DFT results

Y2ScZrP4 (space group P2/m)
functional: PBEsol
elastic Debye temperature: 482.4 K

orthorhombic Zn$_3$PdNi$_2$Rh$_3$Al$_3$ (space group Imm2, #44)
functional: HSE06
energy of formation: -0.81 eV per atom

orthorhombic ZnCoSc (space group Imma, #74)
functional: PBEsol
volume: 14.3 Å³ per atom

ZnGeS2 (space group R3m), on the lattice of ZnGeSe2
functional: PBEsol0
computed band gap: 2.52 eV

Li3RhO4 (space group Cmmm), +2% biaxial strain in the (010) plane, other dimensions held
functional: r2SCAN+D3(BJ)
net moment: 0.00 μB per atom

monoclinic HfRb$_2$Cl$_2$Br$_4$ (space group C2/m, #12)
functional: PBEsol
mean electronic relative permittivity: 3.313
long-wavelength refractive index (mean over directions): 1.820

SrCaAl2Si2O8F2 (space group C2), -1.5% biaxial strain in the (010) plane
functional: PBEsol
static permittivity: 9.6

Al5P3Se3 (space group Pmm2)
functional: HSE06
density: 3.113 g/cm³
mean distance to the nearest neighbour: 2.364 Å
lattice constant a: 3.863 Å
lattice constant b: 11.59 Å
lattice constant c: 5.534 Å
mean distance from Al to its 4 nearest neighbours: 2.387 Å

hexagonal MoTiCN (space group P$\bar{6}$, #174)
functional: r²SCAN
density of states within about 0.4 eV of the Fermi level: 0.422 states/eV per atom

Sc2AlHg (space group Fm-3m), on the lattice of Sc2AlIn
functional: PET-OMat-S (machine-learned potential)
remark: without LO-TO splitting
top optical phonon: 243 cm⁻¹

tetragonal Al$_3$CuNiPt (space group P4mm, #99)
functional: PET-OMat-S (machine-learned potential)
energy of formation: -0.60 eV per atom

trigonal PbSnGe$_2$Te$_6$ (space group P312, #149), biaxially strained by +1% in the (0001) plane
functional: r2SCAN+rVV10
computed band gap: 0.00 eV